Simulation summary

compound; system; functional; remark; isotropic hyperfine parameter a(⁶⁹Ga) [MHz]; Ga-69 dipolar hyperfine constant A_dip (A∥ = A_iso + 2A_dip) [MHz]
beta-Ga2O3; Br substitutional on O (Br_O), charge +2, spin 1/2, on the O site with 3 Ga at a mean 1.91 Å, about C1 symmetry, nucleus: Ga with 4 O at 1.80 to 1.93 Å, 1.93 Å from the atom with the most spin; DD-PBE0 on HSE06 geometries; "this charge is never the stable one; the isotropic part lacks core polarization"; -50.3; -1.60
GaN; pair made of a Ca substitutional on Ga and a Mg substitutional on Ga (Ca_Ga–Mg_Ga), charge 0, spin 1, about C1 symmetry, nucleus: Ga with 4 N at 1.93 to 1.95 Å, 5.38 Å from the atom with the most spin; HSE; the isotropic part lacks core polarization; -50.2; 0.89
GaAs; pair made of an O substitutional on As and a S substitutional on As (O_As–S_As), charge +1, spin 1/2, about Cs symmetry, nucleus: Ga with 4 As at 2.45 Å, 4.08 Å from the atom with the most spin, mean of 2 alike; DD-PBE0 on HSE06 geometries; "this charge is never the stable one; the isotropic part lacks core polarization"; 81.0; 6.10
GaP; pair made of a Mg substitutional on Ga and a P-site vacancy (Mg_Ga–V_P), charge -3, spin 1/2, about Cs symmetry, nucleus: Ga with 4 P at 2.35 to 2.38 Å, 4.17 Å from the atom with the most spin, mean of 2 alike; r²SCAN on HSE06 geometries; "the isotropic part lacks core polarization; in a test radical the isotropic part was over 25% off the all-electron value"; 131; 6.64
4H-SiC; pair made of a Ga substitutional on Si and the C self-interstitial (Ga_Si–C_i), 4H polytype, charge 0, spin 1/2, on the quasi-cubic site of Si, about Cs symmetry, nucleus: Ga with 5 C at 1.96 to 2.21 Å, part of the defect, 2.2 Å from the atom with the most spin; PBEsol on HSE06 geometries; the isotropic part lacks core polarization; -4.80; -1.32